amorphous SiO₂ surface with an OH density of 4.1 nm⁻², etch step (*O)2SiF2 + HF(g) + HF(g) → (*O)SiF3 + *OH + HF(g) (HF breaking the Si-O back bond, with a second HF as the proton's relay), initial bond lengths at one Si site: Si–F 1.58 and 1.58 Å, Si–O 1.59 and 1.61 Å, cell area 1.45 nm² by transition-state theory on HSE06-D3(BJ)//r2SCAN+rVV10 (remark: r2SCAN+rVV10 missed its lab check on barriers; one patch of a glass that a learned potential made; one site of one small amorphous model; the reference surface relaxed to a lower form; the surface is metastable, as it has a lower form) -> log10 of the rate constant of crossing the barrier in s⁻¹ (from the adsorbed state, 25 °C) -3.3, log10 of the rate constant of crossing the barrier in s⁻¹ (from the adsorbed state, 250 °C) 2.8, log10 of the rate constant of crossing the barrier in s⁻¹ (from the adsorbed state, 600 °C) 6.1
amorphous InGaZnO4 with 6.9 OH per nm², surface Zn atom (bonded to 4 O; 2.6 Å below the adsorbate-free surface's top heavy atom) beside the adsorbed product of the step O-H* + O-HfCl3* → (O)2HfCl2* + HCl (earlier: HfCl4 binds at O-H and loses Cl as HCl), coverage 0.86 per nm² by r2SCAN on r2SCAN+rVV10 geometries (remark: one small patch, and a learned potential made the glass; the surface is metastable, as it has a lower form; the product may have lower forms) -> Bader charge of Zn (ground state) 1.30 e, Bader charge of Zn (with the core hole, counting its charge) 1.89 e
COOH* → CO* + OH* on Ru(10-11) by rev-vdW-DF2 -> C-O distance in the transition state (breaking bond) 1.68 Å, magnitude of the transition state's imaginary frequency (rigid slab) 286 cm-1, net Bader charge on the adsorbate in the transition state -0.50 e, zero-point correction to the forward barrier -0.05 eV
amorphous Ga-Zn oxide (Ga:Zn = 1:5), Zn atom (bonded to 4 O; 3.33 Å from the defect) at an O vacancy holding two H (charge 0; as two H on metals; the missing O was bonded to 4 Zn; nearest metals Zn at 1.7 Å, Zn at 1.8 Å, Zn at 2.8 Å, Zn at 2.9 Å and Zn at 3.7 Å) by DFT-r2SCAN (remark: not checked against measurements; a learned potential made the glass; with the core hole its sign may differ) -> initial-state Zn 1s binding-energy shift (relative to its element's mean in the defect-free film) -0.14 eV, initial-state Zn 1s binding-energy shift (relative to the same atom without the defect) -0.38 eV
adsorbate-free Si(001)-(2×1), reaction Ge2H6(g) → Ge2H5* + H* (dissociative adsorption) at neighbouring atoms of two dimers in one row (bare Si and bare Si), periodic surface cell, 2.36 nm² by r2SCAN+rVV10 (remark: not checked against measurements) -> adsorption energy before reaction (negative if bound) -0.71 eV, reaction energy (from the separated reactants to the product) -2.46 eV
bare (110) face of tungsten, reaction Mo(cht)(CO)3 → Mo(cht)(CO)2* + CO* (Mo(cht)(CO)3 = tricarbonyl(cycloheptatriene)molybdenum) at a full inhibitor layer of acetylacetone (enol) (bound by Hacac → C5H7O2* + ½ H2; 2.7 per nm²), lateral cell area 1.48 nm², under 10 Pa of gas by transition-state theory on rev-vdW-DF2//r2SCAN+rVV10 (remark: not checked against measurements; from a constrained structure, not a true saddle; other bonds change too; the top may be a constrained point on the way into the layer; with estimated vibrations) -> Arrhenius activation energy of the reaction from the adsorbed state (250 °C) 1.90 eV, log10 of the rate constant of the reaction from the adsorbed state in s⁻¹ (250 °C) -8.9, log10 of the reverse rate constant in s⁻¹ (250 °C) -6.2, log10 of the reaction probability per collision (250 °C) -22.8
Sc₄BCl₆ [Pbam], r2SCAN-relaxed structure, c < a < b by LAK -> ballistic conductance per area (across the (111) plane) 0.228 ×10¹⁵ S/m²
gaseous NH2I, name: iodoamine by PBE0-D3(BJ)//ωB97X-D3(BJ) -> vertical ionization energy 9.23 eV
amorphous Al₂O₃ surface with an OH density of 7.2 nm⁻², MoCl5 adsorbed on a full inhibitor layer of butyl(dimethylamino)dimethylsilane (bound by SiMe2(nBu)(NMe2) + H* → SiC6H15* + C2H7N; 2.7 per nm²), less one molecule per cell,, simulation cell cross-section 1.11 nm² by transition-state theory on optB88-vdW//r2SCAN+rVV10 (remark: not checked against measurements; one patch of a glass that a learned potential made; the reference layer relaxed to a lower form; the slab has a lower form; with estimated vibrations) -> Arrhenius activation energy of molecular desorption (400 °C) 1.27 eV, log10 of the rate constant of molecular desorption in s⁻¹ (250 °C) 6.3, log10 of the rate constant of molecular desorption in s⁻¹ (400 °C) 9.0, log10 of the rate constant of molecular desorption in s⁻¹ (550 °C) 10.8
zinc-blende Si₀.₅Ge₀.₅, Si monovacancy (V_Si), an ordered alloy, charge -3, spin 1/2, about C2v symmetry, nucleus: Ge with 3 Si at 2.43 to 2.47 Å, with the most spin, mean of 2 alike by DD-PBE0 on HSE06 geometries -> net spin on the atom (in its Voronoi cell) 0.172 electrons
bare W(110) versus amorphous Si3N4 with 4.3 NH2 and 4.3 NH per nm², initial uptake of HfCl4 after the inhibitor 2,2,6,6-tetramethyl-3,5-heptanedione (enol) (100 Pa; a full layer wherever it stays), precursor at 10 Pa by transition-state theory on rev-vdW-DF2//r2SCAN+rVV10 (no better than guessing on published processes) (remark: this method missed its lab check on sticking probabilities; first steps on ideal surfaces, not a film's selectivity; one patch of a glass that a learned potential made; the slab has a lower form; this approach missed its lab check on selectivity; uptake on Si3N4 may be too high; uptake on W(110) is rough) -> log10 of the uptake rate on W(110) over that on Si3N4 (150 °C) -10.3, log10 of the uptake rate on W(110) over that on Si3N4 (250 °C) -9.2
amorphous HfO₂ surface with an OH density of 6.7 nm⁻², reaction [C5H7O2]* + Ru(tmm)(CO)3 → [C5H7O2]Ru(tmm)(CO)2* + CO (Ru(tmm)(CO)3 = tricarbonyl(trimethylenemethane)ruthenium) at a full inhibitor layer of acetylacetone (enol) (bound by Hacac + OH* → C5H7O2* + H2O; 3.3 per nm²), simulation cell cross-section 1.19 nm² by optB88-vdW//r2SCAN+rVV10 (remark: not checked against measurements; one patch of a glass that a learned potential made) -> transition-state energy (relative to the separated reactants) 1.48 eV, activation barrier (from the adsorbed state) 2.20 eV, reaction energy (from the separated reactants to the adsorbed products) 1.08 eV, reaction energy (from the separated reactants to the separated products) 1.16 eV